Simulation summary

Formula, Method, Remark, C-Si distance in the transition state (breaking bond) [Å], Magnitude of the transition state's imaginary frequency (rigid slab) [cm-1], Net Bader charge on the adsorbate in the transition state [e], Zero-point correction to the forward barrier [eV]
elementary step SiF₃CH₃* → CH₃* + SiF₃* over Mo/Si-terminated MoSi₂(110) (tetragonal phase), rev-vdW-DF2, DFT didn't follow the whole path, 1.91, 77, -0.39, -0.04